Computed values

ThCr2Si2-type Ir2LuSi2, (105) facet | DFT-r2SCAN | work function Φ 4.02 eV
Li3Ga7Ge6N16 (P63), C on N's site | r²SCAN, against HSE06's band edges | depth of the impurity acceptor level above the top of the valence band 0.46 eV | min(ET − EV, EC − ET) for the deepest defect level 0.46 eV
calcium nickel fluoride Ca2NiF6 (P-3, trigonal) | r²SCAN+U+rVV10 | volume 11.3 Å³/atom
molybdenum gold nitride Mo4AuN2 (P63/mmc, hexagonal) | DFT-r2SCAN | enthalpy of formation -0.22 eV/atom
lanthanum copper germanide LaCuGe3 (P2/m, monoclinic) | DFT-r2SCAN | magnetization M 0.00 μ_B/atom
InZn23Cd8NTe31 (P1, triclinic) | HSEsol | computed band gap Eg 1.63 eV
hafnium niobium sulfide HfNbS4 (P2/m, monoclinic) | r²SCAN+rVV10 | magnetization M 0.00 μ_B/atom
ordered In0.25Ga0.75Te (R3m, rhombohedral) | r²SCAN+rVV10 | bulk modulus B 25 GPa